compound & symmetry & case & functional & remark & result \\
\hline
PtBiS & P2$_1$3, no. 198 & - & PET-MAD-S 1.6 (machine-learned potential) & - & volume 21.4 Å³ per atom \\
CoAu$_7$ & I4/mmm, no. 139 & - & GGA-PBEsol & - & E$_{form}$ 0.14 eV atom⁻¹ \\
Cs$_2$SnBr$_4$I$_2$ & I4/mmm, no. 139 & - & GGA-PBEsol & - & lowest optical phonon frequency at Γ (imaginary shown as negative) 14.54 cm⁻¹ \\
Rh$_3$Ni$_3$Ru$_2$Al$_8$ & P4/mmm, no. 123 & P4/mmm order with 50% unlike pairs & r2SCAN+rVV10 & - & E$_{form}$ -0.88 eV atom⁻¹ \\
Mo4InAlC2 & P-6m2 & - & PET-OMat-S (machine-learned potential) & - & modulus of rigidity (Hill average) 92.08 GPa; Young's modulus (Voigt–Reuss–Hill average) 235.4 GPa; c$_{11}$ 287.5 GPa; c$_{12}$ 102.9 GPa; c$_{13}$ 128.4 GPa; c$_{33}$ 299.6 GPa \\
CuGaSnSe$_4$ & I-4, no. 82 & - & GGA-PBEsol & - & E$_{form}$ -0.40 eV atom⁻¹ \\
Y$_2$Pt$_{10}$Zn$_3$Ga & Amm2, no. 38 & - & PET-OMat-S (machine-learned potential) & without LO-TO splitting & highest optical phonon frequency at Γ 215 cm⁻¹ \\
CsSrCaO$_6$Cl & R3, no. 146 & - & GGA-PBEsol & - & volume 15.2 Å³ per atom \\